Simulation summary

We ran r2SCAN ΔSCF on r2SCAN+rVV10 geometries on a C atom (bonded to 3 H and Al; one of 2 alike) of intact adsorbed AlMe2(OiPr) on a-SiO2 with CH3 bonded to surface Si at 4.1 groups/nm² (coverage 0.69 per nm²) (remark: its lab check passed, but had no case like this; one small patch, and a learned potential made the glass) and found that its C 1s binding energy (referenced to the vacuum level of the adsorbate-free surface, calibrated to one measured line) is 288.02 eV.
When a C atom (bonded to 2 N, and to Si of the surface) of intact adsorbed 1,3-dimethylimidazol-2-ylidene on Si(100)-(2×1), with one Cl on each dimer atom (coverage 0.85 per nm²) is calculated with r2SCAN ΔSCF on r2SCAN+rVV10 geometries (remark: a bond of the surface opens; less sure, as electrons probably drifted into a level that the hole pulls down), the C 1s binding energy (referenced to the vacuum level of the adsorbate-free surface, calibrated to one measured line) is 292.12 eV.